Calculated properties

compound, symmetry, case, functional, remark, result
barium aluminum niobate, No. 123, -, MACE-MPA-0 (machine-learned potential), -, lowest optical-branch frequency at the BZ center (negative for an imaginary mode) 61.01 cm⁻¹
Ta3SbO10, No. 6, -, MACE-MPA-0+D3(BJ) (machine-learned potential), -, lowest optical-branch frequency at the BZ center (negative for an imaginary mode) 15.48 cm⁻¹
ordered Ga0.5Al1.5S3, No. 146, -0.8% biaxial strain in the (0001) plane, GGA-PBE, -, lowest optical-branch frequency at the BZ center (negative for an imaginary mode) 107.5 cm⁻¹; direction-averaged optical dielectric constant 7.995; polarization-averaged long-wavelength refractive index 2.827; birefringence n∥ − n⊥ relative to the optic axis 0.047
MgLiBi, No. 129, -, PET-OMat-S (machine-learned potential), -, lowest optical-branch frequency at the BZ center (negative for an imaginary mode) 38.33 cm⁻¹
NbRu2Pt, No. 225, -, PET-MAD-S 1.6 (machine-learned potential), -, lowest optical-branch frequency at the BZ center (negative for an imaginary mode) 128.8 cm⁻¹
ordered Hg0.5Zn0.5S, No. 160, "+3% biaxial strain in the (0001) plane, other dimensions held", Stillinger-Weber (force field), -, lowest optical-branch frequency at the BZ center (negative for an imaginary mode) 61.63 cm⁻¹
ordered Cd0.5Hg0.5Se, No. 31, -, r²SCAN, -, lowest optical-branch frequency at the BZ center (negative for an imaginary mode) 17.07 cm⁻¹
NbSSe, -, 2D sheet, MACE-MPA-0 (machine-learned potential), -, lowest optical-branch frequency at the BZ center (negative for an imaginary mode) 136.6 cm⁻¹
ZrTiO4, P2/c, -, GGA-PBE, -, lowest optical-branch frequency at the BZ center (negative for an imaginary mode) 114.1 cm⁻¹
Co2Pd, No. 164, -, GGA-PBEsol, -, lowest optical-branch frequency at the BZ center (negative for an imaginary mode) 98.96 cm⁻¹
MgZnSbI, No. 156, -, SevenNet-0 (machine-learned potential), doubtful: it relaxed to a cell whose proportions differ from the given one's by over 8%, lowest optical-branch frequency at the BZ center (negative for an imaginary mode) 28.03 cm⁻¹
ScGa3C3, No. 187, -, PET-OMat-S (machine-learned potential), -, lowest optical-branch frequency at the BZ center (negative for an imaginary mode) 52.05 cm⁻¹